Task: estimate the harmonic transition-state theory on optB88-vdW//rev-vdW-DF2 result for the reaction MoF5* + SiH3* → MoF4* + SiH3F* on Si-terminated hexagonal MoSi2(10-11) (remark: the same calculation in rev-vdW-DF2 missed its lab check on barriers; the surface itself rearranges; the barrier may be too low, as DFT didn't follow the whole path).
Answer: log10 of the forward rate constant in s⁻¹ at 200 °C, per site at unit coverages 3.4, log10 of the forward rate constant in s⁻¹ at 300 °C, per site at unit coverages 5.2, log10 of the forward rate constant in s⁻¹ at 400 °C, per site at unit coverages 6.4 and log10 of the reverse rate coefficient in s⁻¹ per surface site at 300 °C, for unit coverages of the reacting species 3.7

Q: What does HISS give for interstitial H near the interface of amorphous Al2O3 on amorphous In3GaZn2O8 (3.2 Å into the amorphous Al2O3 from interface 1, bonded to 1 O at charge +1, bonded to 2 Al + 1 Zn at charge -1) (remark: one site in one model; its depth differs with its charge; the same calculation in HSE06 missed its lab check)?
A: The effective correlation energy U_eff at charge state 0 is -3.14 eV.